Calculated properties

[r²SCAN] Si diffusion along the coincidence interface of Ir(111) with N-terminated TiN(111), matched at 16:13 surface cells, rotated by 13.9°, TiN strained by 0.8% and 0.8% (remark: this method missed its lab check; an idealized interface): E_segr vs the solute in its ground-state site in bulk Ir (<0 = bound) = -1.42 eV
[PBEsol] fluorine impurity diffusion along the Σ7 [-111](321) STGB of FCC iridium (remark: the same calculation in r2SCAN missed its lab check): E_segr vs the solute in its ground-state site in bulk Ir (<0 = bound) = -1.64 eV